Calculations on AuIrMg<sub>2</sub> [#123] with r2SCAN yield a nearest neighbours (Mg–Ir) of 2.69 Å and a nearest neighbours (Mg–Au) of 2.80 Å. Calculations on Ca5Rh2Bi [I4/mcm] with r2SCAN yield a volume of 27.6 Å³ per atom. Calculations on MnSbF<sub>2</sub> [#166] with r²SCAN+U+rVV10 yield an electrons per atom (filled shells, Mn 3d) of 5.1, a band centre from the Fermi level (filled shells, Mn 3d) of -4.31 eV, an electrons per atom (filled shells, Sb 5s) of 1.9, a band centre from the Fermi level (filled shells, Sb 5s) of -8.87 eV, an electrons per atom (filled shells, Sb 5p) of 3.1 and a band centre from the Fermi level (filled shells, Sb 5p) of -2.40 eV. Calculations on Tm<sub>2</sub>SmRb<sub>3</sub>S<sub>6</sub> [#12] with r²SCAN+rVV10 shifted to the HSE06 gap (remark: 4f levels left out) yield an onset of direct absorption at 1 per μm of 3.86 eV, a calculated onset above band gap of 0.67 eV, an onset of direct absorption at 10 per μm of 3.94 eV, a direct absorption at 589 nm of 0.00 per μm and an efficiency of an ideal solar cell 0.5 μm thick by direct absorption of 0.2 %. Calculations on AlIrRhTi [#216] with r2SCAN yield a mean Bader charge (Ti) of 1.57 e, a mean Bader charge (Rh) of -1.30 e, a mean Bader charge (Ir) of -2.29 e and a mean Bader charge (Al) of 2.02 e. Calculations on Na2TlPuI6 [R3] with r²SCAN+rVV10 shifted to the HSE06 gap yield a refractive index at long wavelengths of 1.94, an electronic permittivity of 3.76, a refractive index at 589 nm of 2.00, a birefringence at long wavelengths of 0.004, a birefringence at 589 nm of 0.007 and an onset of direct absorption at 1 per μm of 2.84 eV. With r2SCAN, we obtain for Sn<sub>2</sub>CuPd<sub>4</sub>La [#166] a unscreened plasma energy of free electrons of 5.22 eV, a least unscreened plasma energy over polarisations of 3.22 eV, a lowest plasmon of 11.90 eV, a plasmonic quality −ε1/ε2 at 633 nm of 0.51, a sunlight absorbed by an opaque piece of 34 % and a daylight through a 10 nm film of 40 %. Calculations on Cu<sub>2</sub>YO<sub>4</sub> [#15] with r2SCAN yield an electron effective mass of 1.10 electron masses.